With HSE06 + one-dimensional multiphonon theory, we obtain for N on the B site in boron nitride (F4̄3m, No. 216) (spin magnetic moments of 1 and 0 μB in charge states -1 and -2, respectively, metastable in charge state -1) (remark: such values missed their lab check badly, and real capture can be far faster) a σn (direct multiphonon, 300 K, q = -1) of 7.6e-19 cm², a σn (direct multiphonon, 150 K, q = -1) of 1.2e-19 cm², a σn (direct multiphonon, 450 K, q = -1) of 1.7e-18 cm², an electron trapping coefficient at 300 K via direct multiphonon emission, trap charge state -1 prior to capture of 1.4e-11 cm³/s and an Ea of the electron capture cross section around 300 K, defect initially in charge state -1 of 0.06 eV.

Calculations on an In atom (in C2H6In; bonded to 2 C, and to 2 O of the surface) of reacted InMe3 (split into C2H6In (on O) and CH3 (on Ge)) on (2×1)-reconstructed Ge(100) surface with one Ge–OH and one Ge–H per dimer, all Ge–OH on the same side of the row (surface coverage 0.78 nm⁻²) with HSE06 ΔSCF on r2SCAN+rVV10 geometries (remark: not checked against measurements; other products may be lower) yield an In 3d5/2 binding energy shift relative to In bonded to 3 C in gas-phase trimethylindium of -0.90 eV.

With PBE0-D3(BJ) on r2SCAN+rVV10 geometries, we obtain for the reaction Si-N + CH3OH → Si-OCH3 + H-N of one molecule with one Si-N bond in a-Si₂N₂O (at one Si–N bond (1.72 Å) chosen for its low-lying transition state, where the attacked Si has 1 O and 3 N neighbors and the leaving N has 3 Si, at 87° and 122° to the bond) (remark: the same calculation in r2SCAN+rVV10 missed its lab check on reaction energies; a learned potential made the glass; the attacked bond doesn't fully break) an energy change on reaction, starting from the free gas and the gas-free glass (negative when favoured) of 0.18 eV.

Calculations on an Al atom (bonded to O and 2 C, and to O of the surface) of intact adsorbed AlMe2(OiPr) on low-quartz SiO₂(0001), bare, siloxane-terminated (surface coverage 0.70 nm⁻²) with r2SCAN on r2SCAN+rVV10 geometries yield an initial-state Bader charge of Al (no core hole) of 2.34 e, a Bader charge on Al in the core-hole state, including the charge of the hole of 2.52 e and a gain in QTAIM electron population of the adsorbate due to the core hole (exaggerates the charge transfer) of 0.14.

Calculations on gaseous PtCl2(cod) (name: dichloro(1,5-cyclooctadiene)platinum) with binary-encounter-Bethe (BEB) theory on Hartree-Fock orbitals with an ωB97M-V threshold (remark: not checked against measurements) yield a total electron ionization (EI) cross-section maximum of 29.9 Å² and an electron impact energy at maximum σ_ion of 75 eV.

Calculations on an O atom (bonded to 1 In and 2 Ga; 3.22 Å from the defect) at an O vacancy holding one H (charge -1; as H on metal; the missing O was bonded to 3 Ga; nearest metals Ga at 1.6 Å, In at 2.2 Å, Ga at 2.3 Å, Ga at 2.9 Å and Ga at 3.4 Å) in amorphous In-Ga mixed oxide with a molar In-to-Ga ratio of 1:2 with DFT-r2SCAN (remark: not checked against measurements; a learned potential made the glass; metals trap two of the electrons, and in HSE06 such forms are almost never as stable as charge +1; without the cell's charged background, about 0.2 eV higher per unit of positive charge; with the core hole its sign may differ) yield an initial-state O 1s core-level binding energy shift relative to the O average in the defect-free film of -0.22 eV and an initial-state O 1s core-level binding energy shift relative to the same atom in the defect-free structure of -0.37 eV.

Calculations on zinc sulfide (F4̄3m, No. 216) (under (111)[112̄] shear, all other stress components relaxed) with DFT-PBEsol yield a Cauchy shear stress at 21% shear strain of 3.71 GPa, a Cauchy shear stress at 24.5% shear strain of 4.04 GPa, a Cauchy shear stress at 28% shear strain of 4.32 GPa, a Cauchy shear stress at 31.5% shear strain of 4.57 GPa, a Cauchy shear stress at 35% shear strain of 4.80 GPa and a Cauchy shear stress at 38.5% shear strain of 5.01 GPa.

With binary-encounter-Bethe (BEB) theory on G0W0 levels//ωB97X-D3(BJ), we obtain for gaseous SiMe3(vinyl) (name: vinyltrimethylsilane) (remark: this method missed its lab check) a total electron ionization (EI) cross-section maximum of 18.5 Å².

With r2SCAN+rVV10, we obtain for a Zr atom (in C6H18N3Zr; bonded to 3 N, and to 4 O of the surface) of the adsorbed product of the step O-H* + Zr(NMe2)4 → O-Zr(NMe2)3* + HNMe2 on hydroxylated β-Ga₂O₃(010) (5.8 terminal OH/nm², 5.8 bridging OH/nm²) (surface coverage 0.73 nm⁻²) (remark: the product may have lower forms) a min. Zr-N bond distance of 2.07 Å, a d_max(Zr–N) of 2.39 Å, a shortest Zr(adsorbate)–O(surface) bond length of 2.17 Å, a distance from Zr to the farthest surface O atom bonded to it of 2.63 Å and a z coordinate relative to the highest non-hydrogen atom of the slab without adsorbate of 0.2 Å.

With LAK on r2SCAN geometries, we obtain for the F-43m BAs host with tin incorporated at 1.56% of the boron lattice positions (5.7×10²⁰ cm⁻³) (neutral dopants on a regular lattice, r2SCAN cell of the dopant-free crystal, SOC off) (remark: not checked against measurements) an εF − εc for rigid undoped-host bands at matched electron concentration of 0.193 eV and a N(EF) of the undoped host with rigid bands filled to the same electron concentration of 4.7e+21 per eV per cm³.

With RPBE, we obtain for the W–vacancy pair in hcp cobalt (in the lowest-lying minimum on its diffusion path) (remark: this method missed its lab check) a lowest principal elastic dipole moment (positive sign: defect expands the lattice) of 1.0 eV, an intermediate eigenvalue of the elastic dipole tensor (positive for lattice expansion) of 1.7 eV and a highest principal component of the elastic dipole tensor, P_max (positive for expansion of the host) of 1.9 eV.

With DFT-r2SCAN, we obtain for Ti diffusion along the coincidence interface of Ir(111) with Ti-terminated TiN(111) (matched at 16:13 surface cells, rotated by 13.9°, TiN strained by 0.8% and 0.8%) (remark: this method missed its lab check; an idealized interface; metastable, as the host can rebuild around the defect) an Em of the substitutional Ti–Ir vacancy pair along [1̄01] of 2.67 eV and an Em of the substitutional Ti–Ir vacancy pair along [12̄1] of 2.67 eV.

With DD-r2SCAN, we obtain for interstitial Al in wurtzite AlN (P63mc) (net spin 0 μB at charge +1 and 1 μB at charge 0) (remark: such values missed their lab check) a vertical optical ionization energy, electron to the conduction band, initial charge state 0 of 2.11 eV, an Eem for hole capture at q = 0 (vertical, if radiative) of 4.54 eV and an E_abs for hole photoemission to the valence band from q = +1 (vertical) of 6.62 eV.

Calculations on the protonolysis reaction Hf(CH₃O)₄(g) + CH₃SH(g) → Hf(CH₃O)₃(CH₃S)(g) + CH₃OH(g) with CCSD(T)//ωB97X-D3(BJ) (remark: the same calculation in ωB97M-V missed its lab check on transition metals' reaction enthalpies) yield a ΔrH(298 K) of 46.0 kJ/mol.

With r2SCAN+rVV10//rev-vdW-DF2, we obtain for the surface reaction AlH(ads) → Al(ads) + H(ads) on Pt(111) (remark: the same calculation in rev-vdW-DF2 missed its lab check; no saddle, as the path falls straight to the products) an energy of the highest point on the proposed path relative to the adsorbed reactant of 0.20 eV.

Calculations on S on P's site next to a vacancy of P in zinc-blende InP (F-43m) (charge +1, spin 1/2, about C1 symmetry) with DD-PBE0 on HSE06 geometries (remark: this charge is never the stable one) yield a total spin-up minus spin-down population of the In atoms of 0.65 electrons, a total spin-up minus spin-down population of the P atoms of 0.33 electrons and a total spin-up minus spin-down population of the S atoms of 0.02 electrons.

Calculations on an F atom (bonded to B) of intact adsorbed BF3 on fluorinated monoclinic HfO2(001), with 7.6 bridging F per nm² (coverage 0.95 per nm²) with HSE06 ΔSCF on r2SCAN+rVV10 geometries (remark: its lab check passed, but had no case like this; one of several forms of this termination; the surface is metastable, as it has a lower form) yield a F 1s core-level binding energy (CLBE, from the surface's pre-adsorption vacuum level, aligned to one measured peak) of 691.98 eV.

Calculations on an O atom (bonded to 1 Ga and 3 Zn; 3.42 Å from the defect) at an O vacancy (charge +2; the missing O was bonded to 2 Ga and 1 Zn; nearest metals Ga at 1.7 Å, Ga at 2.0 Å, Zn at 2.3 Å, Ga at 2.6 Å and Ga at 2.7 Å) in amorphous Ga-Zn mixed oxide with a molar Ga-to-Zn ratio of 1:1 with LAK on r2SCAN geometries (remark: such values missed their lab check; a learned potential made the glass) yield a NQCC C_Q for ¹⁷O of -3.18 MHz.

Calculations on an In atom (bonded to 5 O; 3.99 Å from the defect) at an O vacancy holding one H (charge -1; as H on metal; the missing O was bonded to 2 In and 2 Zn; nearest metals Zn at 1.7 Å, In at 1.9 Å, Zn at 2.2 Å, In at 2.4 Å and Zn at 3.3 Å) in In-Ga-Zn oxide (amorphous, 3:1:1 metal atomic ratio) with LAK on r2SCAN geometries (remark: such values missed their lab check, which had only other elements; a learned potential made the glass; it may ionize in a larger cell; metals trap two of the electrons, and in HSE06 such forms are almost never as stable as charge +1) yield a QCC C_Q for In-115 of 185 MHz.

Calculations on the band of the C-C stretch of CH3 bonded to C (one mode per cell) at the reacting site before the step O-H* + O-ZnEt* → (O)2Zn* + C2H6 (earlier: ZnEt2 binds at O-H and loses Et as C2H6) on amorphous InGaZnO₄ with 6.9 OH/nm² (1.2 nm² surface cell) with DFT-PBEsol (remark: not checked against measurements; one small patch, and a learned potential made the glass; rough, from few k-points) yield an IR band intensity per simulation cell (sum over both field directions parallel to the surface) of 5.7 km/mol.

Calculations on the ligand transfer F* + SiCl4 → Cl* + SiFCl3, which hands Cl to a top Al atom (originally bonded to 2 O and 2 F; already with 1 Cl in place of as many F) on fluorinated α-Al₂O₃(0001) with 10.2 F/nm² (1.37 nm² supercell) with rev-vdW-DF2//r2SCAN+rVV10 (remark: r2SCAN+rVV10 missed its lab check on barriers; a lower path may exist; the starting surface has a lower form) yield an Ea from the adsorbed state of 1.67 eV, a transition state energy with respect to the separated reactants of 1.42 eV and an Ea,rev (from the adsorbed products) of 0.86 eV.

Calculations on one impact of a neutral 50 eV Ar atom on F- and NH-bearing β-Si₃N₄(0001) (6.0 and 6.0 per nm² respectively) (polar angle 0°, aim 0.1 Å from highest Si, trajectory clearing F at 1.1 Å above the top by 0.93 Å and Si at 0.1 Å below the top by 0.10 Å, T_slab = 0 K, depth origin at the host's highest atom, positive downward) with r2SCAN molecular dynamics (remark: one trajectory, not a mean) yield a potential energy change at 151 fs of 21.08 eV and a potential energy change at 231.6 fs of 15.83 eV.

With DFT (LDA), we obtain for wurtzite AlN with Li on 4.17% of the cation sites and Ta on 4.17% of the cation sites (stress-free, one quasi-random Al44Li2Ta2N48 cell, uniform polarization reversal through the layered hexagonal structure) (remark: not checked against measurements) a polarization switching barrier of 126.9 meV per formula unit, an energy of the switched state relative to the initial state, with the dopant sites unchanged of 4.1 meV per formula unit and a Ps along c (ΔP/2) of 131.3 μC/cm2.

Calculations on a random atom in amorphous In-Ga mixed oxide with a molar In-to-Ga ratio of 2:1 (defects: none) with HSE06 ΔSCF on r2SCAN geometries (remark: not checked against measurements; a learned potential made the glass) yield an In 3d XPS binding-energy shift from the element's mean in the defect-free film (16-site average) of -0.07 eV, an In 3d chemical shift with respect to the average In 3d binding energy in the defect-free film, lowest of 16 sites of -0.42 eV, a highest of 16 site-resolved indium 3d binding-energy shifts, with the indium mean in the defect-free film taken as zero of 0.59 eV, a 1-standard-deviation spread of the In 3d XPS chemical shift over 16 sites of 0.28 eV, an average In 3d binding energy shift of the 7 In atoms coordinated by 5 O, with respect to the In average in the defect-free film of 0.13 eV and an average In 3d binding energy shift of the 9 In atoms coordinated by 6 O, with respect to the In average in the defect-free film of -0.22 eV.

Calculations on NO on η2-CuAl(001), Al/Cu termination, axes chosen so that b < c < a with RPBE//rev-vdW-DF2 (remark: the same calculation in rev-vdW-DF2 missed its lab check on binding energies) yield a free energy of adsorption with harmonic vibrational contributions at 200 °C and 10 Pa of -0.54 eV, a free energy of adsorption with harmonic vibrational contributions at 300 °C and 10 Pa of -0.29 eV and a free energy of adsorption with harmonic vibrational contributions at 400 °C and 10 Pa of -0.03 eV.

Calculations on the band of the skeletal bend at C bonded to three C and Ru (the 2nd highest in wavenumber of 3 such; 2 modes per cell) at the reacting site after the step Ru(dmbd)(CO)3 → Ru(dmbd)(CO)2* + CO* (dmbd = 2,3-dimethylbutadiene) on bare Mo(110) (1.1 nm² cell) with r2SCAN+rVV10 (remark: not checked against measurements; the product may have lower forms) yield an infrared band strength per cell for out-of-plane polarisation of 0.4 km/mol.

Calculations on a Cl atom (bonded to Ta, and to Si of the surface; one of 2 alike) of intact adsorbed TaCl5 on clean Si(100)-p(2×2) surface with asymmetric dimers (surface coverage 0.85 nm⁻²) with PBEsol ΔSCF on r2SCAN+rVV10 geometries (remark: not checked against measurements; partly dissociated, with a bond stretched by over 18%; at best metastable, as a reacted form is lower) yield a Cl 2p3/2 core-electron binding-energy shift relative to molecular TaCl₅ in the gas phase, Cl bound to Ta, mean over 5 atoms of -1.61 eV.

With rev-vdW-DF2, we obtain for an ordered monolayer of the thiol C10H5F17S (R-SH → RS* + ½ H2, R = 1H,1H,2H,2H-perfluorodecyl) on bare CoSi2(111), ending in a Si-Co-Si trilayer (packing density 2.34 molecules/nm², 2 per supercell) a tail gauche bond count of 0 per cell, an average number of bonds between adsorbate and surface, Nb of 2 per molecule, an average S–Si bond length (molecule–surface) of 2.21 Å and an average S–Co bond length (molecule–surface) of 2.31 Å.

Calculations on O vacancy with added F near the amorphous Al₂O₃/amorphous SiO₂ interface (in the amorphous Al₂O₃, 2.1 Å away from interface 1) with HISS (remark: one site in one model; an unsure charge correction; a lower structure may be missing; not checked against measurements) yield a passivation reaction energy referenced to F₂ molecules, with the Fermi level at mid-gap of amorphous Al₂O₃ (negative = exothermic) of -4.77 eV and a reaction energy of passivation by HF with release of 1/2 H₂, Fermi level at midgap of amorphous Al₂O₃ (negative = exothermic) of -1.73 eV.

Calculations on a shorted capacitor of wurtzite Al0.67Sc0.33N (0001) between Pt(111) electrodes (8 cation planes thick, ordered alloy with zigzag chains of the rarer cation, fcc Pt strained to fit the film, abrupt single-domain model, with Sc in place of all the outermost cations at its top interface) with TASK on r2SCAN+rVV10 geometries (remark: not checked against measurements) yield a polarisation-induced change in mean electron barrier Δφn (both interfaces, up state minus down state) of 0.35 eV.

With one-shot HSE06 on r2SCAN+rVV10 orbitals and geometries, we obtain for a freestanding (111)-oriented cubic fluorite CeO₂ (Fm-3m) film 5 cation layers thick (after adsorption of 3 HCl per 51 Å² on each of the two surfaces) (remark: not checked against measurements; sensitive to the arrangement of H; one-shot gaps come out too wide in this compound; the k-mesh can miss a band edge) an electron affinity referenced to the mean vacuum level of the two surfaces of 4.49 eV and a calculated band gap Eg (counting any surface states) of 3.83 eV.

With LAK on r2SCAN geometries, we obtain for an O atom (bonded to 3 In and 1 Zn; 3.23 Å from the defect) at an O vacancy holding one H (charge -1; as H on metal; the missing O was bonded to 4 Zn; nearest metals Zn at 1.8 Å, Zn at 1.9 Å, Zn at 2.1 Å, Zn at 2.1 Å and Ga at 3.5 Å) in In-Ga-Zn oxide (amorphous, 5:1:6 metal atomic ratio) (remark: such values missed their lab check; a learned potential made the glass; it may ionize in a larger cell; metals trap two of the electrons, and in HSE06 such forms are almost never as stable as charge +1; the sign means little, as η is near 1) a NQCC C_Q for ¹⁷O of 1.43 MHz.